{"compound": "Ni8SnAs2 (nickel tin arsenide)", "space_group": "P-1", "system": "(100) face, d_slab = 8.2 Å", "method": "DFT-r2SCAN", "⟨d_NN⟩ [Å]": 2.335, "slab thickness d between the centres of the outermost atoms [Å]": 7.360, "closest atom–atom distance [Å]": 2.249}
{"compound": "Pd-Au-Bi compound PdAuBi6", "space_group": "R-3", "system": "(11-20) face, d_slab = 7.0 Å", "method": "DFT-HSE06", "remark": "doubtful", "work function Φ [eV]": 4.18}
{"compound": "Y-Lu-Au compound YLuAu6", "space_group": "Pmm2", "method": "optPBE-vdW", "D(E) averaged from about 0.4 eV below to about 0.4 eV above E_F [states/eV per atom]": 0.364, "formation energy referenced to the Pmmn phases of YAu3 and LuAu3 [meV per atom]": 1.124}
{"compound": "Mg2PbF6", "space_group": "P-31m", "system": "neutral F vacancy, 27-atom cell, from the pure elements", "method": "DFT-PBEsol", "E_f [eV]": 5.93}
{"compound": "Cs2K2ZnSb2 (cesium potassium zinc antimonide)", "space_group": "R-3m", "method": "DFT-PBEsol", "bulk modulus [GPa]": 12}
{"compound": "Y-Ru-Zn compound Y3Ru2Zn", "space_group": "P4/mmm", "system": "(110) face, d_slab = 9.6 Å", "method": "DFT-HSE06", "remark": "doubtful", "D(E) averaged from about 0.2 eV below to about 0.2 eV above E_F [states/eV per atom]": 0.583}
{"compound": "Hf-Rh-Pd-Sn compound HfRhPdSn", "space_group": "F-43m", "system": "(110) face, d_slab = 9.2 Å", "method": "HSE03", "remark": "doubtful: it includes the strain energy of another functional's geometry", "surface energy γ [J m-2]": 1.38}
{"compound": "Sc2Ni2In", "space_group": "P4/mbm", "system": "(100) surface, 3.5 Å film", "method": "DFT-PBEsol", "remark": "doubtful", "D(E) averaged from about 0.2 eV below to about 0.2 eV above E_F [states/eV per atom]": 0.813}
{"compound": "BaSi7P10", "space_group": "P1", "system": "Te on the P site (site 3 of 10), 1 out of 20", "method": "SOGGA", "remark": "doubtful: it includes the strain energy of another functional's geometry", "energy of substitution [eV]": 1.05}
{"compound": "Pd-In compound Pd3In", "space_group": "P6_3/mmc", "method": "MACE-MPA-0 (machine-learned potential)", "remark": "without LO-TO splitting", "highest optical phonon frequency at Γ [cm^-1]": 188}
{"compound": "Ga7P3AsSb3", "space_group": "Cm", "system": "neutral vacancy on the Ga sublattice (site 7 of 7), 42-atom cell, chemical potentials of the pure elements", "method": "MACE-MPA-0 (machine-learned potential)", "E_f [eV]": 1.54}
{"compound": "CuBO2", "space_group": "I-42d", "system": "(110) face, d_slab = 15.2 Å", "method": "DFT (LDA)", "E_vac − E_CBM [eV]": 4.06}
{"compound": "Ca-Pt-Al compound CaPtAl", "space_group": "Pnma", "method": "DFT-HSE06", "remark": "doubtful: it includes the strain energy of another functional's geometry", "formation energy per atom [eV/atom]": -1.03}
{"compound": "hexagonal Ga2S3", "system": "Cd on the Ga site (site 2 of 2), 1 out of 12", "method": "DFT-r2SCAN", "energy of substitution [eV]": 1.22}
{"compound": "Y6GaTe5 (yttrium gallium telluride)", "space_group": "C2/m", "system": "neutral vacancy on the Te sublattice (site 2 of 3), 36-atom cell, chemical potentials of the pure elements", "method": "PET-OMAD-S (machine-learned potential)", "E_f [eV]": 3.71}
{"compound": "Ba6SeS4", "space_group": "C2/m", "method": "DFT-r2SCAN", "S–neighbour distance averaged over the 6 closest atoms [Å]": 3.219, "Se–neighbour distance averaged over the 6 closest atoms [Å]": 3.282}
{"compound": "BeHg5Te6 (beryllium mercury telluride)", "space_group": "Cm", "system": "Au on the Hg site (site 1 of 3), 1 out of 15", "method": "SOGGA", "computed electronic gap between occupied and empty levels [eV]": 0.000}
{"compound": "Zr6RuS (zirconium ruthenium sulfide)", "space_group": "P-1", "method": "DFT-PBEsol", "formation energy per atom [eV/atom]": -0.49}
{"compound": "Ta2NbP3 (tantalum niobium phosphide)", "space_group": "R32", "method": "PBEsol+DMFT", "largest screened d-shell local moment in the paramagnetic phase [Bohr magnetons]": 0.036, "maximum equal-time d-shell moment [Bohr magnetons]": 1.712, "m*/m_band": 1.030}
{"compound": "Ga3AlN2As2", "space_group": "Pm", "system": "neutral Al vacancy, 32-atom cell", "method": "DFT-PBEsol", "D(E) averaged from about 0.4 eV below to about 0.4 eV above E_F [states/eV per atom]": 0.143}
{"compound": "Cd3ZnSe2Te2", "space_group": "Pmm2", "system": "neutral Cd-on-Te antisite (next to 4 Cd), 32-atom cell, from the pure elements", "method": "WC", "remark": "doubtful: it includes the strain energy of another functional's geometry", "E_f [eV]": 2.49}
{"compound": "ScRhAs (scandium rhodium arsenide)", "space_group": "Pnma", "system": "(001) face, d_slab = 15.0 Å", "method": "SG4", "remark": "doubtful: it includes the strain energy of another functional's geometry", "surface energy γ [J m-2]": 1.94}
{"compound": "Sn4Ge5Si7", "space_group": "P3m1", "system": "C on the Si site (site 5 of 7), 1 out of 21", "method": "DFT-r2SCAN", "unit-cell parameter a [Å]": 4.051, "lattice parameter c [Å]": 26.88, "mean distance between the dopant and its 4 nearest neighbours [Å]": 2.129, "lattice volume change on a per-atom basis [%]": -2.048}
{"compound": "CaMgSbI", "space_group": "R-3m", "system": "two-dimensional crystal, 1-layer", "method": "rVV10", "E_vac − E_CBM [eV]": 3.72}
{"compound": "CsPbBr3 (cesium lead bromide)", "space_group": "Cmcm", "system": "(100) face, d_slab = 6.7 Å", "method": "DFT-r2SCAN", "E_vac − E_CBM [eV]": 2.64}
{"compound": "FeRuP2", "space_group": "C2", "method": "vdW-DF2", "D(E) averaged from about 0.4 eV below to about 0.4 eV above E_F [states/eV per atom]": 0.788}
{"compound": "Pd3ZnIn2", "space_group": "P4/mmm", "system": "Pt substituting for Pd (next to 4 In, 6 Pd and 4 Zn), 1 in 12", "method": "DFT-HSE06", "remark": "doubtful: it includes the strain energy of another functional's geometry", "energy of substitution [eV]": 0.11}
{"compound": "Mg2AuGaSe4 (magnesium gold gallium selenide)", "space_group": "I-42m", "system": "neutral vacancy on the Ga sublattice, 32-atom cell, chemical potentials of the pure elements", "method": "PBEsol+D3", "remark": "doubtful", "E_f [eV]": 3.11}
{"compound": "MgY2Rh4P3 (magnesium yttrium rhodium phosphide)", "space_group": "C222", "system": "Lu on the Y site, 1 out of 6", "method": "rev-vdW-DF2", "D(E) averaged from about 0.4 eV below to about 0.4 eV above E_F [states/eV per atom]": 0.440}
{"compound": "WPd6Zn", "space_group": "P4/mmm", "system": "Au substituting for Pd (next to 8 Pd, 2 W and 2 Zn), 1 in 24", "method": "HSE12s", "D(E) averaged from about 0.4 eV below to about 0.4 eV above E_F [states/eV per atom]": 0.344}
{"compound": "SnSiGe2", "space_group": "P-4m2", "system": "neutral Ge-on-Si antisite, 32-atom cell", "method": "DFT-r2SCAN", "mean outward relaxation of the nearest neighbours around the defect [Å]": 0.041, "largest displacement magnitude among host-lattice atoms [Å]": 0.044}
{"compound": "Zr2C (zirconium carbide)", "space_group": "R-3m", "system": "(11-20) face, d_slab = 6.6 Å", "method": "DFT-r2SCAN", "D(E) averaged from about 0.2 eV below to about 0.2 eV above E_F [states/eV per atom]": 0.886}